Computed values

When NaMnCl3 (R-3) (+1.5% (11-20) biaxial strain) is calculated with PBEsol, the largest single-site spin moment (m_max) is 4.445 Bohr magnetons, the E_strain is 1.359 meV per atom and the average in-plane stress (tensile positive) is 0.629 GPa.
We ran r²SCAN on CuGeF6 (P-1) (-1.5% biaxial strain in the (001) plane) and found that its largest single-site spin moment (m_max) is 0.818 Bohr magnetons, its E_strain is 0.821 meV per atom and its average in-plane stress (tensile positive) is -0.804 GPa.
When Fr2MnI4Cl2 (I4/mmm) is calculated with MGGAC, the largest single-site spin moment (m_max) is 3.631 Bohr magnetons.
We ran PBEsol+SOC on Li3CeBi2 (P-3m1) and found that its largest single-site spin moment (m_max) is 0.854 Bohr magnetons and its maximum magnitude of the site-projected orbital moment is 0.932 Bohr magnetons.